Simulation summary

| formula | symmetry | case | theory | density of states within about 0.4 eV of the Fermi level [states/eV per atom] |
|---|---|---|---|---|
| Zr3Ta5C8 | C2/m | - | v2-sregTM | 0.274 |
| V3P | Pm-3n | Cl-for-P substitution (Cl_{P}), 1 of 8 replaced | HSE06 | 0.325 |